{"formula": "Pt6PbCaO8", "sg": "No. 200", "xc": "MACE-MPA-0 (machine-learned potential)", "G_H [GPa]": 60.38, "Young's modulus E in the Hill approximation [GPa]": 163.4, "second-order elastic constant C11 [GPa]": 254.1, "second-order elastic constant C12 [GPa]": 150.8, "second-order elastic constant C44 [GPa]": 67.03}
{"formula": "Ni5PtCo2", "sg": "No. 123", "xc": "GGA-PBEsol", "density ρ [g/cc]": 11.36, "⟨d_NN⟩ [Å]": 2.462, "lattice parameter along the a axis [Å]": 5.019, "c lattice constant [Å]": 3.519, "average distance from the Co site to its 12 nearest neighbors [Å]": 2.503}
{"formula": "CoNa2Ge2O6", "sg": "No. 43", "xc": "r²SCAN", "maximum spin magnetic moment on a single atom [Bohr magnetons]": 2.630}
{"formula": "SnHfSi2O8", "sg": "No. 3", "xc": "RPBE", "calculated band gap [eV]": 3.77}
{"formula": "SiO2", "sg": "No. 9", "case": "-3% uniaxial strain along [100]", "xc": "Tersoff (force field)", "total energy per atom referenced to zero strain [meV atom⁻¹]": 3.957, "tension-positive uniaxial stress [GPa]": -2.584}
{"formula": "LaZrSr2O6", "sg": "No. 225", "xc": "DFT-LDA", "formation energy [eV/atom]": -3.16}
{"formula": "NbTaSiGe", "sg": "Pmm2", "case": "at 10 GPa", "xc": "CHGNet 0.3.0 (machine-learned potential)", "remark": "doubtful: it relaxed to a cell whose proportions differ from the given one's by over 8%", "volume [Å^3/atom]": 15.9}
{"formula": "Tl3SbS3", "sg": "No. 160", "case": "+1.5% uniaxial strain along [11-20]", "xc": "GGA-PBEsol", "remark": "doubtful", "one-third of the trace of the high-frequency dielectric tensor": 11.47, "orientationally averaged refractive index in the long-wavelength limit": 3.386}